Computed values

According to PBEsol + non-self-consistent spin-orbit coupling on rescaled r²SCAN geometries, a freestanding 0.42-nm-thick (110)-oriented thin film of cubic PtAl₂ (Fm3̄m, No. 225) (2 atomic layers thick, [001] transport direction, T = 300 K) (remark: not checked against measurements) has a G_ball/W of 4.47 G₀/nm, a conductance per unit cross-section in the ballistic limit of 0.830 ×10¹⁵ S/m², a Sharvin conductance per unit area relative to the bulk value of 0.955 and a conductivity normalised by its bulk value at the same constant τ of 0.538.
According to PBEsol on rescaled r²SCAN geometries, a freestanding 2.48-nm-thick (010)-oriented thin film of orthorhombic ZrSi₂ (Cmcm, No. 63) (slab of 16 atomic planes cleaved to leave Si 2.14 Å above the underlying Zr plane on each face, conduction along [100] at 300 K) (remark: not checked against measurements) has a ballistic conductance per width G/W at -0.2 eV relative to the Fermi level of 14.2 G₀/nm, a ballistic conductance per width G/W at -0.1 eV relative to the Fermi level of 13.6 G₀/nm, a ballistic conductance per width G/W at +0.1 eV relative to the Fermi level of 12.1 G₀/nm and a ballistic conductance per width G/W at +0.2 eV relative to the Fermi level of 12.9 G₀/nm.
According to r²SCAN, a freestanding 1.12-nm-thick (101)-oriented thin film of tetragonal CuAl₂ (I4/mcm, No. 140) (18-atomic-layer slab, both surfaces Al-terminated, unrelaxed spacing of 0.34 Å to the subsurface Cu layer, ordered F adlayer (4.3 atoms/nm²) on the top surface, T = 300 K, transport along [11̄1̄]) (remark: not checked against measurements) has a ballistic conductance per width G/W at -0.2 eV relative to the Fermi level of 7.73 G₀/nm, a ballistic conductance per width G/W at -0.1 eV relative to the Fermi level of 7.05 G₀/nm, a ballistic conductance per width G/W at +0.1 eV relative to the Fermi level of 6.56 G₀/nm and a ballistic conductance per width G/W at +0.2 eV relative to the Fermi level of 6.23 G₀/nm.
At the RPBE on rescaled r²SCAN geometries level, a freestanding 0.42-nm-thick (111)-oriented thin film of cubic OsSi (Pm3̄m, No. 221) (5 atomic planes, both outermost planes Si, [101̄] transport at 300 K) (remark: not checked against measurements) shows a ballistic conductance per width G/W at -0.2 eV relative to the Fermi level of 3.09 G₀/nm, a ballistic conductance per width G/W at -0.1 eV relative to the Fermi level of 3.58 G₀/nm, a ballistic conductance per width G/W at +0.1 eV relative to the Fermi level of 3.90 G₀/nm and a ballistic conductance per width G/W at +0.2 eV relative to the Fermi level of 3.35 G₀/nm.
According to r²SCAN, a freestanding 0.42-nm-thick (110)-oriented thin film of tetragonal Al₃Zr (I4/mmm, No. 139) (D0₂₃ structure, 3 atomic layers, Al-terminated on both faces, 300 K, current along [11̄1̄]) (remark: not checked against measurements; partly reconstructed from the ideal cut) has a ballistic conductance per width G/W at -0.2 eV relative to the Fermi level of 2.45 G₀/nm, a ballistic conductance per width G/W at -0.1 eV relative to the Fermi level of 2.21 G₀/nm, a ballistic conductance per width G/W at +0.1 eV relative to the Fermi level of 1.67 G₀/nm and a ballistic conductance per width G/W at +0.2 eV relative to the Fermi level of 1.76 G₀/nm.
According to PBEsol on rescaled r²SCAN geometries, a freestanding 1.12-nm-thick (110)-oriented thin film of cubic HfN (Fm3̄m, No. 225) (7 atomic layers thick, [001] transport direction, T = 300 K) (remark: not checked against measurements) has a ballistic conductance per width G/W at -0.2 eV relative to the Fermi level of 10.6 G₀/nm, a ballistic conductance per width G/W at -0.1 eV relative to the Fermi level of 11.3 G₀/nm, a ballistic conductance per width G/W at +0.1 eV relative to the Fermi level of 11.9 G₀/nm and a ballistic conductance per width G/W at +0.2 eV relative to the Fermi level of 12.2 G₀/nm.
At the RPBE on rescaled r²SCAN geometries level, a free-standing 1.13 nm thick (11-20) film of MoP (P-6m2) (7 atomic layers, with 5.6 N atoms/nm² adsorbed in an ordered layer on the top face, 300 K, current along [0001]) (remark: not checked against measurements; functionals differ widely on its moments) shows a ballistic conductance per width G/W at -0.2 eV relative to the Fermi level of 5.89 G₀/nm, a ballistic conductance per width G/W at -0.1 eV relative to the Fermi level of 7.06 G₀/nm, a ballistic conductance per width G/W at +0.1 eV relative to the Fermi level of 6.28 G₀/nm and a ballistic conductance per width G/W at +0.2 eV relative to the Fermi level of 5.96 G₀/nm.
According to PBEsol on rescaled r²SCAN geometries, a freestanding 0.71-nm-thick (111)-oriented thin film of cubic Au (Fm3̄m, No. 225) (3 atomic layers thick, top surface covered by an ordered nitrogen overlayer at 6.8 atoms nm⁻², T = 300 K, current ∥ [12̄1]) (remark: not checked against measurements) has a ballistic conductance per width G/W at -0.2 eV relative to the Fermi level of 5.62 G₀/nm, a ballistic conductance per width G/W at -0.1 eV relative to the Fermi level of 5.78 G₀/nm, a ballistic conductance per width G/W at +0.1 eV relative to the Fermi level of 5.28 G₀/nm and a ballistic conductance per width G/W at +0.2 eV relative to the Fermi level of 4.04 G₀/nm.
At the PBEsol + non-self-consistent spin-orbit coupling on rescaled r²SCAN geometries level, a freestanding 1.17-nm-thick (001)-oriented thin film of tetragonal TaAs (I4₁md, No. 109) (8-atomic-layer asymmetric slab, ordered O adsorption on the Ta-terminated top side at 8.4 × 10¹⁴ atoms/cm², 300 K, conduction along the high-conductance in-plane <100> axis) (remark: not checked against measurements) shows a ballistic conductance per width G/W at -0.2 eV relative to the Fermi level of 6.35 G₀/nm, a ballistic conductance per width G/W at -0.1 eV relative to the Fermi level of 5.84 G₀/nm, a ballistic conductance per width G/W at +0.1 eV relative to the Fermi level of 4.06 G₀/nm and a ballistic conductance per width G/W at +0.2 eV relative to the Fermi level of 3.93 G₀/nm.
At the PBEsol + non-self-consistent spin-orbit coupling on rescaled r²SCAN geometries level, a freestanding 0.73-nm-thick (110)-oriented thin film of tetragonal Ta₂Si (I4/mcm, No. 140) (slab of 7 atomic planes cleaved to leave Ta 0.75 Å above the underlying Si plane on each face, conduction along [11̄1̄] at 300 K) (remark: not checked against measurements) shows a G_ball/W of 4.43 G₀/nm, a conductance per unit cross-section in the ballistic limit of 0.475 ×10¹⁵ S/m², a Sharvin conductance per unit area relative to the bulk value of 1.61 and a conductivity normalised by its bulk value at the same constant τ of 1.58.
According to r²SCAN, a free-standing 1.5 nm thick (100) film of Nb3Al (Pm-3n) (11 atomic layers, both faces Al/Nb-terminated, 300 K, current along the more conductive in-plane <100> axis) (remark: not checked against measurements; magnetic here, unlike the bulk, perhaps spuriously; functionals differ widely on its moments) has a G_ball/W of 7.06 G₀/nm, a conductance per unit cross-section in the ballistic limit of 0.366 ×10¹⁵ S/m², a Sharvin conductance per unit area relative to the bulk value of 0.379, a conductivity normalised by its bulk value at the same constant τ of 0.199 and a majority-spin fraction of the ballistic conductance of 49 %.
At the RPBE on rescaled r²SCAN geometries level, a free-standing 0.95 nm thick (110) film of ScAl (Pm-3m) (4 atomic layers, 300 K, current along [1-10]) (remark: not checked against measurements) shows a ballistic conductance per width G/W at -0.2 eV relative to the Fermi level of 3.93 G₀/nm, a ballistic conductance per width G/W at -0.1 eV relative to the Fermi level of 4.55 G₀/nm, a ballistic conductance per width G/W at +0.1 eV relative to the Fermi level of 5.38 G₀/nm and a ballistic conductance per width G/W at +0.2 eV relative to the Fermi level of 6.13 G₀/nm.
According to r²SCAN on rescaled PBEsol geometries, a freestanding 0.79-nm-thick (0001)-oriented thin film of hexagonal Co (P6₃/mmc, No. 194) (4 atomic layers thick, top surface covered by an ordered oxygen overlayer at 9.6 atoms nm⁻², T = 300 K, current ∥ [11̄00]) (remark: not checked against measurements) has a ballistic conductance per width G/W at -0.2 eV relative to the Fermi level of 8.01 G₀/nm, a ballistic conductance per width G/W at -0.1 eV relative to the Fermi level of 8.24 G₀/nm, a ballistic conductance per width G/W at +0.1 eV relative to the Fermi level of 8.66 G₀/nm and a ballistic conductance per width G/W at +0.2 eV relative to the Fermi level of 9.07 G₀/nm.
According to PBEsol + non-self-consistent spin-orbit coupling on rescaled r²SCAN geometries, a free-standing 0.78 nm thick (111) film of OsAl (Pm-3m) (9 atomic layers, both faces Al-terminated, 300 K, current along [1-21]) (remark: not checked against measurements) has a G_ball/W of 7.47 G₀/nm, a conductance per unit cross-section in the ballistic limit of 0.744 ×10¹⁵ S/m², a Sharvin conductance per unit area relative to the bulk value of 0.596 and a conductivity normalised by its bulk value at the same constant τ of 0.293.
At the PBEsol on rescaled r²SCAN geometries level, a freestanding 3-nm-thick (010)-oriented thin film of orthorhombic NiSi (Pnma, No. 62) (18 atomic layers thick, top surface covered by an ordered hydrogen overlayer at 3.5 atoms nm⁻², T = 300 K, current ∥ [001]) (remark: not checked against measurements) shows a G_ball/W of 13.9 G₀/nm, a conductance per unit cross-section in the ballistic limit of 0.360 ×10¹⁵ S/m², a Sharvin conductance per unit area relative to the bulk value of 0.704, a conductivity normalised by its bulk value at the same constant τ of 0.455 and a G_bal/G_bal,clean along the same crystal direction of 0.848.
According to PBEsol on rescaled r²SCAN geometries, a freestanding 0.46-nm-thick (0001)-oriented thin film of hexagonal Ti (P6₃/mmc, No. 194) (2 atomic layers thick, [112̄0] transport direction, T = 300 K) (remark: not checked against measurements) has a ballistic conductance per width G/W at -0.2 eV relative to the Fermi level of 6.03 G₀/nm, a ballistic conductance per width G/W at -0.1 eV relative to the Fermi level of 7.29 G₀/nm, a ballistic conductance per width G/W at +0.1 eV relative to the Fermi level of 7.47 G₀/nm and a ballistic conductance per width G/W at +0.2 eV relative to the Fermi level of 6.78 G₀/nm.
At the RPBE on rescaled r²SCAN geometries level, a freestanding 0.68-nm-thick (112̄0)-oriented thin film of hexagonal Ru (P6₃/mmc, No. 194) (5 atomic layers thick, top surface covered by an ordered nitrogen overlayer at 5 atoms nm⁻², T = 300 K, current ∥ [0001]) (remark: not checked against measurements; functionals differ widely on its moments) shows a G_ball/W of 8.19 G₀/nm, a conductance per unit cross-section in the ballistic limit of 0.928 ×10¹⁵ S/m², a Sharvin conductance per unit area relative to the bulk value of 0.563, a conductivity normalised by its bulk value at the same constant τ of 0.226, a majority-spin fraction of the ballistic conductance of 56 % and a G_bal/G_bal,clean along the same crystal direction of 0.690.
At the PBEsol on rescaled r²SCAN geometries level, a freestanding 1.47-nm-thick (0001)-oriented thin film of trigonal Ta₂N (P3̄m1, No. 164) (slab of 9 atomic planes cleaved to leave Ta 1.26 Å above the underlying N plane on each face, conduction along [11̄00] at 300 K) (remark: not checked against measurements) shows a ballistic conductance per width G/W at -0.2 eV relative to the Fermi level of 12.5 G₀/nm, a ballistic conductance per width G/W at -0.1 eV relative to the Fermi level of 11.4 G₀/nm, a ballistic conductance per width G/W at +0.1 eV relative to the Fermi level of 9.32 G₀/nm and a ballistic conductance per width G/W at +0.2 eV relative to the Fermi level of 10.4 G₀/nm.
According to r²SCAN, a freestanding 1.18-nm-thick (111)-oriented thin film of cubic Mo (Im3̄m, No. 229) (13 atomic layers thick, top surface covered by an ordered nitrogen overlayer at 5.8 atoms nm⁻², T = 300 K, current ∥ [12̄1]) (remark: not checked against measurements) has a G_ball/W of 6.64 G₀/nm, a conductance per unit cross-section in the ballistic limit of 0.435 ×10¹⁵ S/m², a Sharvin conductance per unit area relative to the bulk value of 0.365, a conductivity normalised by its bulk value at the same constant τ of 0.115 and a G_bal/G_bal,clean along the same crystal direction of 0.920.
At the RPBE on rescaled r²SCAN geometries level, a freestanding 2.23-nm-thick (100)-oriented thin film of cubic TaC (Fm3̄m, No. 225) (10 atomic layers thick, [011] transport direction, T = 300 K) (remark: not checked against measurements) shows a G_ball/W of 28.9 G₀/nm, a conductance per unit cross-section in the ballistic limit of 0.997 ×10¹⁵ S/m², a Sharvin conductance per unit area relative to the bulk value of 0.942 and a conductivity normalised by its bulk value at the same constant τ of 0.857.
According to r²SCAN, a freestanding 1.19-nm-thick (001)-oriented thin film of tetragonal Mo₂N (I4₁/amd, No. 141) (18-atomic-layer film, 300 K, current along whichever in-plane ⟨100⟩ axis conducts more) (remark: not checked against measurements) has a ballistic conductance per width G/W at -0.2 eV relative to the Fermi level of 12.2 G₀/nm, a ballistic conductance per width G/W at -0.1 eV relative to the Fermi level of 11.1 G₀/nm, a ballistic conductance per width G/W at +0.1 eV relative to the Fermi level of 10.3 G₀/nm and a ballistic conductance per width G/W at +0.2 eV relative to the Fermi level of 11.3 G₀/nm.
According to r²SCAN, a freestanding 1.18-nm-thick (001)-oriented thin film of tetragonal W₂N (I4₁/amd, No. 141) (18 atomic planes thick, symmetric W-terminated slab cut 0.14 Å above the nearest underlying N layer, at 300 K, I ∥ the poorer-conducting in-plane <100> axis) (remark: not checked against measurements) has a G_ball/W of 8.74 G₀/nm, a conductance per unit cross-section in the ballistic limit of 0.574 ×10¹⁵ S/m², a Sharvin conductance per unit area relative to the bulk value of 0.653 and a conductivity normalised by its bulk value at the same constant τ of 0.470.
According to PBEsol on rescaled r²SCAN geometries, a free-standing 0.62 nm thick (110) film of CoSi (P213) (12 atomic layers, both faces Si-terminated and cut 0.58 Å above the next Co/Si layer, with 3.7 N atoms/nm² adsorbed in an ordered layer on the top face, 300 K, current along [1-10]) (remark: not checked against measurements; functionals differ widely on its moments) has a ballistic conductance per width G/W at -0.2 eV relative to the Fermi level of 2.00 G₀/nm, a ballistic conductance per width G/W at -0.1 eV relative to the Fermi level of 2.62 G₀/nm, a ballistic conductance per width G/W at +0.1 eV relative to the Fermi level of 3.03 G₀/nm and a ballistic conductance per width G/W at +0.2 eV relative to the Fermi level of 2.62 G₀/nm.
According to PBEsol on rescaled r²SCAN geometries, a freestanding 1.42-nm-thick (100)-oriented thin film of cubic Mo₃Al (Pm3̄n, No. 223) (11 atomic layers thick, two Al/Mo-terminated surfaces, T = 300 K, current parallel to the more resistive in-plane <100> axis) (remark: not checked against measurements) has a G_ball/W of 9.51 G₀/nm, a conductance per unit cross-section in the ballistic limit of 0.521 ×10¹⁵ S/m², a Sharvin conductance per unit area relative to the bulk value of 0.936 and a conductivity normalised by its bulk value at the same constant τ of 0.697.